DFT results

With DFT (r2SCAN), we obtain for MoTlOCl4 (C2) (+3% uniaxial strain along [001]) a largest spin moment on one atom of 0.853 μB.
Calculations on VBaS2H (No. 123) with hybrid DFT (HSE06) yield a largest spin moment on one atom of 1.916 μB.
Calculations on HfMnTe4 (P-3m1) with hybrid DFT (HSE06) yield a largest spin moment on one atom of 3.967 μB.
Calculations on VBaCl6 (No. 148) (parallel spin configuration) with BLYP yield a largest spin moment on one atom of 0.916 μB.